Within r2SCAN meta-GGA, chlorine incorporated in place of oxygen in an amorphous In-Ga-O network (In-to-Ga ratio of 1 to 1) (n-type limit (EF at the CBM), chemical potentials set by ½Cl2 and ½O2, original first shell of the O site: Ga at 1.83 Å, In at 2.11 and 2.16 Å) (remark: a learned potential made the glass; not checked against measurements; one site in one model; in a larger cell the conduction band may take its electrons) is found to have a formation energy (charge -1) of 3.87 eV.
Within HSE06 hybrid DFT, one added water molecule (whole or as two hydroxyls) in amorphous In-Ga oxide (In:Ga = 3:1) (at a site beside a void where it rests at charge 0 as two hydroxyls, with O bonded to In at 2.15 Å, In at 2.24 Å, In at 2.39 Å, and O bonded to In at 2.24 Å, In at 2.27 Å, Fermi level at the conduction band minimum, against water vapour) (remark: a learned potential made the glass; not checked against measurements, and a related check on crystals missed; without dispersion; one site in one model) is found to have a formation energy (charge 0) of -0.59 eV.
F_i defect in amorphous Ga-Zn oxide, cation ratio Ga:Zn = 5:1 (at a site where it rests at charge -1 as a fluoride ion, with F bonded to Ga at 1.87 Å, Fermi level at the conduction band minimum, against ½F2) was studied in HISS (remark: a learned potential made the glass; not checked against measurements; one site in one model), where its formation energy (charge -1) equals -4.30 eV.
Within RPBE//rev-vdW-DF2, cyclo[CCCCHCHCH] adsorbed on Si/Ti-terminated C54-TiSi2(131) (axes a < b < c) (remark: the same calculation in rev-vdW-DF2 missed its lab check) is found to have a formation energy (against CH4(g) and H2(g)) of 8.51 eV.
Within HISS, amorphous indium gallium zinc oxide (In:Ga:Zn = 1:1:4 in atomic ratio) with interstitial fluorine (at a site where it rests at charge -1 as a fluoride ion, with F bonded to Zn at 2.01 Å, In at 2.40 Å, Zn at 2.49 Å, In at 2.57 Å, Fermi level at the conduction band minimum, against ½F2) (remark: a learned potential made the glass; not checked against measurements; one site in one model) is found to have a formation energy (charge -1) of -3.36 eV.
Within RPBE//rev-vdW-DF2, Al(Me-amd) adsorbed on Al-terminated θ-CuAl2(001) (Me-amd: N,N'-dimethylacetamidinate) (remark: the same calculation in rev-vdW-DF2 missed its lab check) is found to have a formation energy (against Al(s), CH4(g), NH3(g) and H2(g)) of 4.93 eV.
Within optB88-vdW//rev-vdW-DF2, cyclo[CCHCH(O)CH2CH2CH](ads) on W(110) (remark: the same calculation in rev-vdW-DF2 missed its lab check) is found to have a formation energy (against H2O(g), CH4(g) and H2(g)) of 3.59 eV.
Within optB88-vdW//rev-vdW-DF2, MoBr2 on Mo(110) with 23.2 preadsorbed B atoms per nm² (periodic surface cell of 1.12 square nanometres) (remark: the same calculation in rev-vdW-DF2 missed its lab check on clean surfaces) is found to have a formation energy (against Mo(s), HBr(g) and H2(g)) of -3.77 eV and a change in adsorption energy from the clean surface (positive if weaker) of -0.36 eV.
the molecular O2 interstitial defect in a-InGaZnO4 cooled at a rate of 270 K ps⁻¹ (void-adjacent site where it sits as triplet O2 in charge state 0, neither O bonded to a metal, EF at the CBM, relative to O2 gas) was studied in HSE06 hybrid DFT (remark: a learned potential made the glass; not checked against measurements, and a related check on crystals missed; without dispersion; one site in one model), where its formation energy (charge 0) equals 0.51 eV.
Al(EtCp)I adsorbed on Al/Ni-terminated NiAl(110) was studied in rev-vdW-DF2 (remark: this method missed its lab check; some starts fell apart, so it may be short-lived), where its formation energy (against Al(s), CH4(g), HI(g) and H2(g)) equals 4.23 eV.
an interstitial N2 molecule in amorphous In-Ga-Zn oxide (In:Ga:Zn = 3:1:1) (at a site beside a void where it rests at charge 0 as an N2 molecule, with N bonded to no metal, and N bonded to no metal, Fermi level at the conduction band minimum, against N2 gas) was studied in HSE06 hybrid DFT (remark: a learned potential made the glass; not checked against measurements; without dispersion; one site in one model), where its formation energy (charge 0) equals 1.59 eV.
Within HSE06 hybrid DFT, O-vacancy defect near the interface of an amorphous SiO2 film on amorphous InGaZnO4 (model #2) (a-InGaZnO4 side, 5.2 Å from interface 1, local coordination 1 Ga + 1 In + 2 Zn, Fermi level at the valence band maximum of a-InGaZnO4, O2 molecule reference) (remark: one site in one model; not converged with the cell's size; not checked against measurements) is found to have a formation energy (charge +1) of 1.54 eV.